Q: What does RPBE//rev-vdW-DF2 give for the reaction CH3CH(CH3)C(CH3)CH3* → CH3C(CH3)C(CH3)CH3* + H* on Ru(10-15)?
A: The activation barrier relative to the adsorbed reactant is 0.07 eV.